DFT results

Compound, Symmetry, System, Theory, Remark, Result
the gas-phase dissociation Ta(OEt)2 → Ta(OEt) + OEt, -, -, B2GP-PLYP-D3(BJ)//ωB97X-D3(BJ), not checked against measurements; a ground state's spin is unsure; spin-contaminated; a structure keeps a stray imaginary mode, bond dissociation energy D_0 5.64 eV
a-InGaZnO4 functionalized with OH at 6.9 groups/nm², -, "C atom (in C2H6Ga; bonded to 3 H and Ga; one of 2 alike) of reacted GaMe3 (split into C2H6Ga (on O) and CH3 (on Ga)), coverage 0.86 × 10¹⁴ cm⁻²", r2SCAN ΔSCF on r2SCAN+rVV10 geometries, "its lab check passed, but had no case like this; one small patch, and a learned potential made the glass; the surface is metastable, as it has a lower form; other products may be lower", C 1s XPS binding energy referred to the vacuum level of the surface before adsorption and calibrated to a single measured peak 288.57 eV
SrPd2P2, I4/mmm, r2SCAN structure, r2SCAN + Boltzmann transport with a constant mean free path, not checked against measurements, "transverse Lorentz-force magnetoresistance Δρ/ρ (mean over three axes, B × MFP = 100 T nm) 0.27 %; transverse Lorentz-force magnetoresistance Δρ/ρ (mean over three axes, B × MFP = 1000 T nm) 14 %; longitudinal Lorentz-force magnetoresistance Δρ/ρ0 (three-axis mean, B × mean free path = 100 T nm) 0.19 %; longitudinal Lorentz-force magnetoresistance Δρ/ρ0 (three-axis mean, B × mean free path = 1000 T nm) 11 %"
ligand-exchange intermediate for MoOF4(g) + AlI3(g) → MoOF3I(g) + AlFI2(g), -, "singlet, containing both reactant and product bonds, off the reaction pathway", ωB97M-V//ωB97X-D3(BJ), not checked against measurements, enthalpy relative to the separated reactants at 298 K -85.0 kJ mol⁻¹
LiSn, P2/m, "r2SCAN structure, axes b < a < c", LAK, -, constant-mean-free-path ρλ (harmonic mean over the three principal axes) 13.7 ×10⁻¹⁶ Ω m²
alpha-quartz SiO2, P3221, "Ag on Si's site, in its lowest form at each charge", HSE06, the supercell may bias an open shell's anisotropy; a doubtful electronic state; depends on the cell's size; it may have changed its form; not checked against measurements, "Fermi level above EV at which the stable charge state changes between 0 and -1, with -2% biaxial strain in the (001) plane 2.150 eV"
InGaZnO4 (space group R3m) doped with 1.4×10²¹ cm⁻³ Al on 11.1% of the Zn sites, -, "crystalline, separate Ga and Zn layers, periodic dopants (q = 0), undoped r2SCAN cell, w/o SOC", TASK on r2SCAN geometries, not checked against measurements, EF − EC 1.244 eV
substitutional nitrogen impurity (N_O) in amorphous In-Ga-Zn-O of composition In:Ga:Zn = 1:3:2, -, "original local environment of the O site: 1 Ga at 1.79 Å, 2 Zn at 1.94 and 2.10 Å, 1 In at 2.41 Å", HSE06, "a learned potential made the glass; not checked against measurements, and a related check on crystals missed; one site in one model; includes a lasting rearrangement of the glass", (+/-) level relative to the valence band maximum 1.89 eV
"(Mg, Ti)-codoped w-Al0.67Sc0.33N with Mg on 8.33% and Ti on 8.33% of cation sites", -, "zero external stress, single Al24Sc16Ti4Mg4N48 SQS cell, concerted ferroelectric switching via layered hexagonal geometry", r2SCAN+rVV10, this method missed its lab check; real films switch at far lower fields, "forward intrinsic coercive field (maximum-slope estimate from the switching path) 4.9 MV/cm; intrinsic coercive field from max. dE/dP along the path, backward switching 4.0 MV/cm"
MoH2* → MoH* + H* on the Si-terminated Mo3Si(110) surface, -, -, r2SCAN+rVV10//rev-vdW-DF2, this method puts whole depositions too far uphill, ΔE_rxn (species adsorbed separately) 0.16 eV
gas-phase ion-pair dissociation e⁻ + ClOF → ClO⁺ + F⁻ + e⁻, -, -, PBE0-D3(BJ)//ωB97X-D3(BJ), not checked against measurements, thermochemical threshold at 0 K 9.08 eV
the reaction Rh(acac)(cod)* → Rh(CH3C(O)CHC(CH2)O)(cod)* + H* on Rh(111) precovered with 0.6 acac per nm², -, "1.57 nm² cell, acac: acetylacetonate, cod: 1,5-cyclooctadiene", rev-vdW-DF2, this method missed its lab check on clean surfaces' barriers, "ETS − EIS, with the adsorbed reactant as initial state 0.45 eV; change in transition-state energy from the clean surface, with both energies relative to the gas 0.04 eV"